Simulation summary

| formula | symmetry | system | theory | result |
|---|---|---|---|---|
| triclinic SnCs2O2 | P-1, No. 2 | - | r²SCAN+rVV10 | formation enthalpy -1.58 eV per atom |
| MnFe2O4 | Imma | (110) surface | r²SCAN+U | surface energy σ 0.98 J/m2 |
| pyrite-type MgTe2 | Pa-3, No. 205 | - | r²SCAN+rVV10 | density 5.31 g cm⁻³; energy above the lowest-energy combination of other phases -30 meV per atom; cohesive energy E_c 2.99 eV per atom |
| tetragonal ThLaH4 | P4/mmm, No. 123 | - | r2SCAN meta-GGA | magnetic moment 0.00 μB per atom |